Computed values

rhombohedral PbSnGe$_{2}$ (R3m) ([0001] axis strained uniaxially by +1%) was studied in RPBE, where its V/N equals 33 Å³ per atom.
hexagonal NiS was studied in DFT (PBEsol), where its near-Fermi-level density of states (DOS, window half-width ≈ 0.2 eV) equals 0.622 states/eV per atom and its mean Fermi velocity ⟨v$_{F}$⟩ equals 3.547 10⁵ m/s.
cubic PbZrBa$_{2}$O$_{6}$ (Fm$\bar{3}$m) (external pressure of 5 GPa) was studied in DFT (PBE) (remark: doubtful), where its static ε$_{r}$ equals 42.
Within revPBE, hexagonal CoIrGe (P6$_{3}$/mmc) (external pressure of 12 GPa) is found to have a near-Fermi-level density of states (DOS, window half-width ≈ 0.2 eV) of 0.647 states/eV per atom.
A sheet of TiSnSe4 was studied in DFT (PBEsol), where its near-Fermi-level density of states (DOS, window half-width ≈ 0.2 eV) equals 0.223 states/eV per atom.
Within DFT (PBE), Sn2ZrGeO8 (Pmm2) is found to have an electron effective mass m* of 0.21 mₑ.
Within DFT (PBE), trigonal W$_{4}$Se$_{5}$Te$_{3}$ (P3m1) ([1$\bar{1}$00] axis strained uniaxially by -2.25%) (remark: doubtful: the gap is so narrow that the bands may be inverted) is found to have an electron effective mass m* of 0.57 mₑ.
hcp Ir (P63/mmc) (-1% biaxial strain in the (0001) plane) was studied in DFT (PBE), where its near-Fermi-level density of states (DOS, window half-width ≈ 0.2 eV) equals 1.215 states/eV per atom, its mean Fermi velocity ⟨v$_{F}$⟩ equals 5.432 10⁵ m/s, its strain energy per atom equals 5.394 meV/atom and its average in-plane normal stress (+ tensile, − compressive) equals -6.020 GPa.
Within DFT (PBEsol), Ba2MnFeO6 (P4/mmm) (+3% biaxial strain in the (001) plane) is found to have a near-Fermi-level density of states (DOS, window half-width ≈ 0.2 eV) of 0.294 states/eV per atom, a degree of spin polarisation around E$_{F}$ of 61.72 %, a largest local magnetic moment (spin contribution) of 2.692 Bohr magnetons and an average in-plane normal stress (+ tensile, − compressive) of 7.527 GPa.
rhombohedral Ti$_{2}$CSi (R$\bar{3}$m) (+1.6% (0001) biaxial strain, out-of-plane dimension fixed) was studied in DFT (PBEsol), where its near-Fermi-level density of states (DOS, window half-width ≈ 0.2 eV) equals 0.493 states/eV per atom, its mean Fermi velocity ⟨v$_{F}$⟩ equals 3.984 10⁵ m/s, its strain energy per atom equals 6.460 meV/atom and its average in-plane normal stress (+ tensile, − compressive) equals 5.884 GPa.
Within DFT (PBEsol), rhombohedral Ga$_{2}$PtIrSc$_{4}$ (R$\bar{3}$m) is found to have a V/N of 17 Å³ per atom.
tetragonal CsN$_{3}$ (P4/mmm) was studied in PET-OMAD-S (machine-learned potential), where its V/N equals 22 Å³ per atom.